[DD-PBE0 on HSE06 geometries] wurtzite AlN [P63mc], O on N's site next to Ti on Al's site, charge +1, spin 1/2, about Cs symmetry, nucleus: Al with 4 N at 1.88 to 1.89 Å, 3.23 Å from the atom with the most spin: ²⁷Al C_Q = -1.49 MHz, Voronoi spin population of the atom = 0.008 electrons